Computed values

Calculations on Si_W in a-W50Si20N30 (mean across local environments, one per site) with DFT (r2SCAN) (remark: not checked against measurements; a learned potential made the glass) yield a formation energy of the substitutional atom, bulk Si and W references of 0.37 eV.
With HISS, we obtain for interstitial H near the interface of Al2O3 on In0.5Ga0.5As(110) (0.1 Å into the amorphous Al2O3 from interface 2, the lower (110) face of In0.5Ga0.5As against Al2O3, bonded to 1 As at charge +1, bonded to 1 As at charge -1, Fermi level at the VBM of In0.5Ga0.5As, against H2 molecules) (remark: one site in one model; not converged with the cell's size; not checked against measurements) a defect formation energy in charge state -1 of 0.40 eV.
Calculations on a Co atom occupying a Zr lattice site (Co_Zr) in baddeleyite (ZrO2) (charge -1, spin 2, about C1 symmetry, nucleus: O with 1 Co at 1.95 Å and 2 Zr at 2.08 to 2.14 Å, 1.95 Å from the atom with the most spin) with DD-PBE0 on HSE06 geometries yield an isotropic hyperfine interaction with the oxygen-17 nucleus of -17.1 MHz, a uniaxial hyperfine constant b of the oxygen-17 nucleus (A∥ = a + 2b) of 3.73 MHz, an eQV_zz/h at the ¹⁷O nucleus of -2.72 MHz and a site spin magnetisation (Voronoi-cell integration) of 0.167 electrons.
With DFT (r2SCAN), we obtain for Cr segregated at the Σ5 (210)[001] symmetric tilt grain boundary in bcc Mo (area per solute atom of 0.89 nm²) (remark: this method missed its lab check) a solute binding energy at the most stable site relative to a substitutional site in bulk Mo, negative if bound of -0.48 eV.